DFT results

Ga3AlN4 (Pm) (ordered Pm structure with 42% unlike-atom pairs) was studied in SevenNet-0 (machine-learned potential), where its configurational energy relative to the ordered Pm structure containing 38% unlike pairs equals 0.041 meV/atom.